Computed values

AgPS (Pnma) by DFT (r2SCAN) → theoretical Kane energy at the minimum direct band gap 0.00 eV
Al2Se5 (C2/m) by DFT (r2SCAN) → theoretical Kane energy at the minimum direct band gap 0.00 eV
chalcopyrite ZGP (I-42d) by r2SCAN+rVV10 → theoretical Kane energy at the minimum direct band gap 0.00 eV
orthorhombic lanthanum indate by r2SCAN+rVV10 → theoretical Kane energy at the minimum direct band gap 0.00 eV